Simulation summary

Q: What does DFT-r2SCAN give for an interstitial S atom (S_{i}) in trimolybdenum silicide (Pm-3n) (additional low-energy S_i geometry, neighbours Si ×1 and Mo ×4, nearest pristine-lattice Si site at 1.33 Å)?
A: The ħω_min of the three S normal modes (frozen host) is 29 meV, the S vibrational energy ħω (middle of three modes, frozen host lattice) is 51 meV and the energy of the highest of the three local vibrational modes of S in a frozen host lattice is 67 meV.